DFT results

| Formula | Symmetry | System | Theory | Remark | Result |
|---|---|---|---|---|---|
| amorphous Al2O3 film on amorphous InGaZnO4 | - | O atom (bonded to 3 Al at 1.79 to 1.81 Å; 2.8 Å from the defect's centre; 1.5 Å into the amorphous Al2O3 from the interface) at an O vacancy with added N (charge -1; 0.1 Å into the amorphous InGaZnO4 from the interface) in a stack | r2SCAN ΔSCF on HSE06 geometries | atoms' shifts narrowly missed their lab check; one small model of the interface; includes a wider rearrangement of the stack | O 1s core-level shift (CLS) referenced to the same atom in the defect-free cell -0.45 eV |
| Ru(0001) surface covered by disordered RuO2 with 3.8 OH/nm² (Ru native-oxide model) | - | reaction O-H* + RuO4 → O-RuO3(OH)*, surface cell area 1.57 nm² | RPBE//r2SCAN+rVV10 | r2SCAN+rVV10 missed its lab check on barriers; its electronic state is in doubt; one patch of a glass that a learned potential made | transition-state level, with the zero of energy at the separated reactants 0.98 eV |
| am-InGaZnO4 | - | O atom (of a hydroxyl; neighbours Zn at 2.00 Å (which has 4 O), Zn at 2.03 Å (4 O), Zn at 2.04 Å (4 O); H at 0.978 Å; 0.98 Å from the defect) at interstitial H (charge +1; as a hydroxyl; nearest metals Zn at 2.3 Å, Zn at 2.6 Å, Zn at 2.6 Å, Zn at 2.7 Å and Ga at 2.8 Å), broadening width 1 eV, energies corrected to reproduce the experimental peak in ZnO | r2SCAN with a full core hole | such values missed their lab check; a learned potential made the glass | O K-edge XANES onset energy at σ = 0.25 Mb 533.83 eV; normalized first moment of the O K-edge XAS spectrum over 528–548 eV 539.63 eV; position of the 1st of 2 absorption peaks at the O K edge 538.1 eV; energy of the 2nd of 2 peaks in the O K-edge XANES 547.1 eV |
| wurtzite AlN | P63mc | Ta on Al's site, neutral, 2 unpaired electrons, 1e20 defects/cm³, averaged over directions | HSE06 (partly with r2SCAN force constants) + T-matrix and Boltzmann transport | the same calculation in r2SCAN missed its lab check; leaves out scattering by the defect's spin or reorientation | reduction in lattice thermal conductivity at 300 K 69 %; defect contribution to the thermal resistivity at 300 K 6.6 m K/kW |
| β-Si3N4(0001) bearing 6.0 NH2 groups and 6.0 NH groups per nm² | - | reaction N-H* + Ru(EtCp)2 → N-Ru(EtCp)* + EtCpH (first ligand exchange), 1.50 nm² supercell | r2SCAN+rVV10 | - | r(Ru-N), bond formed, in the product geometry 1.94 Å |
| gaseous SiMe2Cl2 | - | name: dichlorodimethylsilane | ωB97M-V//ωB97X-D3(BJ) | the ion is at best metastable | adiabatic electron affinity (EA_a) -0.19 eV |
| gaseous SbFBr2⁻ | - | doublet, anion of: dibromofluoroantimony | ωB97X-D3(BJ) | - | ZPVE 0.074 eV |
| Br atom elimination from CClBr2 upon gas-phase electron capture to leave the CClBr⁻ anion | - | - | PBE0-D3(BJ)//ωB97X-D3(BJ) | not checked against measurements | minimum energy thermochemically required for the reaction at 0 K 0.63 eV |
| thermal ALD of iridium films on Ir(111) from IrH(CO)4, with H2 as the second reactant | - | doses: 10 Pa for 2 s then 100 Pa for 10 s, with 5 s purges | a mean-field microkinetic model on optB88-vdW//rev-vdW-DF2 (worse than guessing on published processes) | this model missed its lab check; the model has no sink for the precursor's carbon, so any that stays limits growth; unlimited, CVD-like growth from an endless supply of gas, with solid C favoured | net Ir GPC at 100 °C 6.7 atoms/nm²; net Ir GPC at 200 °C 3100 atoms/nm²; net Ir GPC at 300 °C 130000 atoms/nm² |
| rutile TiO2 with 2 W for Ti and 1 Ti vacancy in 8 formula units | - | lowest arrangement found, stress-free, space group C2/m, the ideal rutile cell's axes a ≤ b, single domain at 0 K and fixed strain | LDA | the same calculation in r2SCAN+rVV10 missed its lab check; undoped rutile TiO2 comes out much too soft | smallest principal value of the zero-frequency dielectric tensor 43.0; intermediate principal static dielectric constant 85.4; largest principal static dielectric constant 102 |
| anatase TiO2 with 1 Pb for Ti and 2 interstitial H in 8 formula units | - | lowest arrangement found, stress-free, space group P2 | r2SCAN+rVV10 | not checked against measurements | O character of the VBM 0.73; Pb character of the VBM 0.22; Ti contribution to the conduction band minimum 0.97 |
| molybdenite (molybdenum disulfide) | P6_3/mmc, No. 194 | Ag on the Mo site | r2SCAN+rVV10 with HSE06 band edges | less sure for a partly filled d or f shell | E(0/1-) - E_VBM 0.63 eV; E_CBM - E(0/1-) 0.84 eV; E(1-/2-) - E_VBM 1.13 eV; E_CBM - E(1-/2-) 0.35 eV |
| Al/Nb co-doped tetragonal HfO2 (P42/nmc) with 6.25% Al and 6.25% Nb on the cation sites | - | in-plane cell vectors of the polar phase's (001) plane scaled by 0% biaxial strain, own orientation of lowest energy, one special quasi-random Hf28Al2Nb2O64 cell | r2SCAN+rVV10 | not checked against measurements; the tetragonal cell is distorted, and is tetragonal only on average | orientationally averaged ε_∞ 4.70 |
| copper (111) surface with adsorbed NH | - | supercell area of 0.9 nm² | RPBE//rev-vdW-DF2 | the surface itself rearranges | ΔE_f per adsorbate at 6.7 nm^-2 vs. NH3(g) and H2(g), mean 1.33 eV; ΔE_f per adsorbate at 8.9 nm^-2 vs. NH3(g) and H2(g), mean 1.54 eV |
| Zr-site Re in free-standing 1T-ZrS2 single layer | - | - | HSE06 | a hybrid suits the metal reservoir poorly; a lower bound, as the guest's own compounds aren't counted; not checked against measurements | E_f(q = 0), Zr-rich, μ_Re = μ(hcp Re) 4.69 eV; E_f(q = 0), S-rich, μ_Re = μ(hcp Re) -0.61 eV |
| sphalerite-type Al0.67Sc0.33N with 2.08% Ca occupancy of the cation sites and 2.08% O occupancy of the anion sites | - | fully relaxed, single Al31Sc16CaN47O SQS | r2SCAN+rVV10 | - | cell volume normalized per cation site 23.49 Å3 |
| gas-phase dissociative electron attachment e⁻ + Ru(CNMe) → Ru⁻ + CNMe | - | CNMe: methyl isocyanide | B2GP-PLYP-D3(BJ)//ωB97X-D3(BJ) | not checked against measurements; an atom's spin-orbit lowering may be too small | minimum energy thermochemically required for the reaction at 0 K 1.13 eV |
| m-hafnium oxide | - | N on the O site adjacent to Sr on the Hf site, charge -1, at a 3-fold site of O, C1 symmetry, atom: the defect's N, with 1 O, 3 Hf and 1 Sr as neighbours | r²SCAN | - | highest single-atom vibrational wavenumber with all other atoms frozen 789 cm⁻¹; ν̃_E (intermediate-stiffness axis, all other atoms fixed) 564 cm⁻¹; ν̃_E (softest axis, all other atoms fixed) 322 cm⁻¹ |
| Al(CH3)2F* on Al/Ir-terminated IrAl(110) | - | - | RPBE//rev-vdW-DF2 | the same calculation in rev-vdW-DF2 missed its lab check on binding energies | G_ads (harmonic), 10 Pa, 200 °C 0.37 eV; G_ads (harmonic), 10 Pa, 300 °C 0.66 eV; G_ads (harmonic), 10 Pa, 400 °C 0.95 eV |
| K4Au7Ge2 | R-3m, No. 166 | r2SCAN lattice parameters and atomic positions | LAK | - | areal ballistic conductance for transport normal to the (0001) plane 0.227 ×10¹⁵ S/m²; areal ballistic conductance for transport normal to the (10-10) plane 0.155 ×10¹⁵ S/m²; areal ballistic conductance for transport normal to the (11-20) plane 0.153 ×10¹⁵ S/m²; areal ballistic conductance for transport normal to the (10-11) plane 0.159 ×10¹⁵ S/m² |
| clean Si(001)-2×1 at an in-plane strain of +1.5% | - | reaction GeH4(g) → GeH3* + H* (dissociative adsorption) at the two atoms of one dimer (bare Si and bare Si), 2.44 nm² supercell | transition-state theory on rev-vdW-DF2//r2SCAN+rVV10 | r2SCAN+rVV10 missed its lab check on barriers | lg(r/s⁻¹) per free surface site, gas → TS, 1 Torr, 400 °C 3.1; lg(r/s⁻¹) per free surface site, gas → TS, 1 Torr, 600 °C 3.1; lg(r/s⁻¹) per free surface site, gas → TS, 1 Torr, 800 °C 3.1; lg(r/s⁻¹) per free surface site, gas → TS, 1 Torr, 1000 °C 3.2; lg(k/s⁻¹), adsorbed state → TS, at 400 °C 9.8; lg(k/s⁻¹), adsorbed state → TS, at 600 °C 10.4 |
| (101) face of alpha-cristobalite SiO2 carrying 4.9 hydroxyls per square nanometre as single silanols | - | O atom (in Cl3H2HfO3Zr; bonded to H, Zr and Hf) of the adsorbed product of the step Zr-O-H* + HfCl4 → Zr-O-HfCl3* + HCl (earlier: ZrCl4 binds at O-H and loses Cl as HCl, then H2O replaces the grafted group's Cl with OH, releasing HCl (three times)), surface coverage 0.61 nm⁻² | r2SCAN ΔSCF on r2SCAN+rVV10 geometries | its lab check passed, but had no case like this; the product may have lower forms | O 1s binding energy (referenced to the vacuum level of the adsorbate-free surface, calibrated to one measured line) 538.48 eV; ΔE_B(O 1s) relative to the substrate line 0.51 eV; O 1s XPS shift due to initial-state effects, measured from the substrate's own peak 0.70 eV; final-state contribution to the O 1s core-level shift relative to the substrate peak -0.19 eV |
| amorphous ternary oxide containing indium and gallium in a mole ratio of 1 to 5 | - | O atom (bonded to 3 Ga; 3.16 Å from the defect) at an O vacancy (charge 0; the missing O was bonded to 1 In and 3 Ga; nearest metals Ga at 1.3 Å, In at 2.2 Å, Ga at 2.4 Å, Ga at 3.0 Å and In at 3.5 Å) | r²SCAN | not checked against measurements; a learned potential made the glass; with the core hole its sign may differ | ΔE_B(O 1s, initial state) with respect to the pristine-film O average 0.17 eV; ΔE_B(O 1s, initial state) with respect to the same site in the defect-free cell -0.17 eV |
| m-HfO2(001) on a-SiO2 | - | O atom (bonded to 1 H at 0.96 Å and 1 Si at 1.64 Å with an angle of 112°; bonded to the added H; 2.0 Å into the amorphous SiO2 from the interface) at interstitial H (charge +1; 2.2 Å into the amorphous SiO2 from the interface) in a stack | r2SCAN ΔSCF on HSE06 geometries | atoms' shifts narrowly missed their lab check; one small model of the interface; includes a wider rearrangement of the stack | O 1s core-level shift (CLS) referenced to the same atom in the defect-free cell 0.72 eV |